{"compound": "Br⁺ + W + 2e⁻ channel in the electron ionization of gas-phase WBr", "method": "ωB97M-V//ωB97X-D3(BJ)", "remark": "not checked against measurements; includes a large, rough spin-orbit shift; a ground state's spin is unsure", "thermodynamic threshold energy at 0 K [eV]": 15.30}
{"compound": "electron-capture-induced dissociation of vapor-phase Ir(PF₃) into PF₃ and Ir⁻", "method": "ωB97M-V//ωB97X-D3(BJ)", "remark": "not checked against measurements", "thermodynamic threshold energy at 0 K [eV]": 1.01}
{"compound": "gas-phase electron-impact dissociative ionization Ta(NH₂)₃ + e⁻ → NH₂⁺ + Ta(NH₂)₂ + 2e⁻", "method": "B2GP-PLYP-D3(BJ)//ωB97X-D3(BJ)", "remark": "not checked against measurements", "thermodynamic threshold energy at 0 K [eV]": 15.41}
{"compound": "gas-phase dissociative electron attachment e⁻ + SiHMe2 → SiMe2 + H⁻", "method": "r2SCAN-D4//ωB97X-D3(BJ)", "remark": "not checked against measurements", "thermodynamic threshold energy at 0 K [eV]": 2.37}
{"compound": "gas-phase negative ion formation via e⁻ + CHCl₂Br → CCl₂Br⁻ + H", "method": "B2GP-PLYP-D3(BJ)//ωB97X-D3(BJ)", "remark": "not checked against measurements", "thermodynamic threshold energy at 0 K [eV]": 1.81}
{"compound": "ionizing collision of an electron with a free TaOI₂ molecule producing TaI₂ + O⁺ + 2e", "method": "PBE0-D3(BJ)//ωB97X-D3(BJ)", "remark": "not checked against measurements; a ground state's spin is unsure", "thermodynamic threshold energy at 0 K [eV]": 21.78}
{"compound": "gas-phase dissociative ionization e⁻ + BCl(OMe) → BCl + OCH3⁺ (rearranged) + 2 e⁻", "method": "B2GP-PLYP-D3(BJ)//ωB97X-D3(BJ)", "remark": "not checked against measurements", "thermodynamic threshold energy at 0 K [eV]": 11.42}
{"compound": "gas-phase ion-pair formation e⁻ + SiMe(SiH3) → Si(SiH3)⁺ + CH3⁻ + e⁻", "method": "r2SCAN-D4//ωB97X-D3(BJ)", "remark": "not checked against measurements", "thermodynamic threshold energy at 0 K [eV]": 10.83}